Task: estimate the rev-vdW-DF2 result for the (100) surface of RhPtGe2 (Pmn21) (9.1 Å film).
Answer: density of states within about 0.2 eV of the Fermi level 0.488 states/eV per atom

Q: What does optPBE-vdW give for MgBrAt (C2/m)?
A: The electron effective mass is 0.22 m_e.